Simulation summary

Compound & Symmetry & System & Theory & Remark & Formation energy E$_f$ [eV] \\
\hline
Ta$_{14}$WMo & P4/mmm & neutral Ta vacancy (VTa) (site 2 of 5), 32-atom supercell, referenced to the pure elements & PET-OMAD-S (machine-learned potential) & - & 2.7 \\
TiSi$_4$C$_5$ & Imm2 & neutral Si-on-Ti antisite (SiTi), 50-atom supercell, referenced to the pure elements & PBEsol & - & -0.8 \\
Ti2ZnGa & P4/mmm & neutral Ga-on-Zn antisite, 32-atom cell, from the pure elements & PBEsol & - & -0.6 \\
Nb2Pt9Au & P4/mmm & neutral Nb vacancy, 24-atom cell, from the pure elements & r2SCAN & - & 3.6 \\
Sc$_6$SnSe$_5$ & C2/m & neutral Sn-on-Se antisite (SnSe) (site 1 of 3), 36-atom supercell, referenced to the pure elements & SevenNet-l3i5 (machine-learned potential) & - & 2.2 \\
Sc$_2$GaAlN$_4$ & I-4 & neutral native N interstitial (N$_{\mathrm{i}}$), 32-atom supercell, referenced to the pure elements & GAM & doubtful: it includes the strain energy of another functional's geometry & 2.9 \\
Y$_5$Ir$_3$ & Cc & neutral Ir-on-Y antisite (IrY) (6-fold site), in the yttrium-rich limit, using a cell of 32 atoms & HSE06 & doubtful: it includes the strain energy of another functional's geometry & 3.1 \\
Ca2Ir3PdGe4 & P-4m2 & neutral O interstitial, 30-atom cell, from the pure elements & SevenNet-l3i5 (machine-learned potential) & - & -1.5 \\